First-principles data

According to r2SCAN, the calcium antimonide CaSb in P6$_{3}$/mmc, no. 194 has a density of 4.125 g/cm³, a mean distance to the nearest neighbour of 3.190 Å, a lattice constant a of 4.889 Å, a lattice constant c of 6.295 Å and a mean distance from Sb to its nearest neighbour of 3.148 Å.